DFT results

PBE+D3(BJ) gives a two-dimensional structure of GeC an ionization potential of 4.8 eV.